Ag4TiTe4 (space group I-42m), Sb substituting for Ti, 1 in 4 by DFT (r2SCAN) -> substitution energy E_sub 3.48 eV
trigonal Ga1 H1 Si1 Sr1 (space group No. 156), point defect Ge_Ga, 1 in 9 by SevenNet-0 (machine-learned potential) -> substitution energy E_sub 0.32 eV
Cu3Au-type Pt3Sn, point defect Lu_Sn, 1 in 8 by DFT (PBEsol) -> substitution energy E_sub -2.58 eV
tetragonal Co4 Ga3 Ge1 (space group No. 123), point defect Ir_Co (8-fold site), 1 in 16 by SevenNet-l3i5 (machine-learned potential) -> substitution energy E_sub -0.01 eV
hexagonal La4 Si5 Zn3 (space group No. 187), point defect Cu_Zn (site 1 of 2), 1 in 9 by PET-OMAD-S (machine-learned potential) -> substitution energy E_sub -0.05 eV
pyrite platinum dinitride, point defect Ta_Pt, 1 in 8 by hybrid DFT (HSE06) (remark: doubtful: it includes the strain energy of another functional's geometry) -> substitution energy E_sub -0.22 eV
delta-Pd2Al3, point defect Hf_Al (6-fold site), 1 in 27 by PET-OMat-S (machine-learned potential) -> substitution energy E_sub 0.82 eV
Hf4InGaN2 (space group P-6m2), O substituting for N, 1 in 8 by DFT-LDA (remark: doubtful: it includes the strain energy of another functional's geometry) -> substitution energy E_sub -0.79 eV
In4AlP3As2 (space group Cm), Se substituting for As, 1 in 6 by r2SCAN+SOC -> substitution energy E_sub 0.46 eV
monoclinic zinc(II) sulfide (space group No. 8), point defect C_S (site 4 of 5), 1 in 20 by DFT (r2SCAN) -> substitution energy E_sub 6.29 eV
Hf2PtSe3Te3, Br substituting for Se (site 2 of 3) in a sheet, 1 in 9 by DFT-LDA (remark: doubtful: it includes the strain energy of another functional's geometry) -> substitution energy E_sub -0.95 eV
rhombohedral Cu3 Sr1 (space group No. 166), point defect Au_Cu (site 1 of 2), 1 in 24 by DFT (PBEsol) -> substitution energy E_sub -0.73 eV
chalcopyrite copper gallium ditelluride, point defect Li_Ga, 1 in 8 by optB88-vdW (remark: doubtful: it includes the strain energy of another functional's geometry) -> substitution energy E_sub -0.47 eV
A15 Ta3Au, point defect Sc_Ta, 1 in 24 by MACE-MPA-0 (machine-learned potential) -> substitution energy E_sub -0.18 eV
SnGe2As4 (space group P-42m), Ga substituting for Sn, 1 in 4 by hybrid DFT (HSE06) (remark: doubtful: it includes the strain energy of another functional's geometry) -> substitution energy E_sub 0.16 eV
rhombohedral Ga4 Hg1 Sb4 Te1 (space group No. 160), point defect Bi_Sb (site 3 of 4), 1 in 16 by optB88-vdW (remark: doubtful: it includes the strain energy of another functional's geometry) -> substitution energy E_sub 0.36 eV